{"formula": "an O vacancy with added H near the interface of orthorhombic Hf0.5Zr0.5O2(100) on amorphous Al2O3", "case": "0.7 Å into the amorphous Al2O3 from interface 1", "xc": "HSE06", "remark": "one site in one model; not checked against measurements", "binding energy (positive if bound) relative to interstitial H 5.4 Å into the amorphous Al2O3 (Fermi level at the CBM of orthorhombic Hf0.5Zr0.5O2) [eV]": 0.29}